| compound | symmetry | method | result |
|---|---|---|---|
| Ca₂TiMoO₆ | P1̄ | r2SCAN+U | elastic modulus c45 1.1 GPa; elastic modulus c46 0.7 GPa; elastic modulus c56 2.4 GPa |
| NpZr3N6 | R-3 | r2SCAN meta-GGA | magnetic moment per atom 0.00 μ_B/atom |
| La₂SnTe | C2/c | r2SCAN+rVV10 | (ρλ)_max (worst transport axis) 136 ×10⁻¹⁶ Ω m² |
| Li₃MnSc₂S₆ | C2/m | r2SCAN meta-GGA | magnetic moment per atom 0.33 μ_B/atom |
| C8H4B2S6 | P21/c | r2SCAN+rVV10 | formation energy per atom 0.04 eV per atom |
| Cs₃Rb₃AlF₈ | R3̄m | HSE06 hybrid DFT | calculated band-gap energy 0.00 eV |
| C2H10Cl4CuN2 | P21/c | r2SCAN+rVV10 | formation energy per atom -0.55 eV per atom |
| MnTi₅(PO₄)₆ | P1 | r2SCAN+U | largest sphere-integrated spin magnetic moment 4.13 μ_B |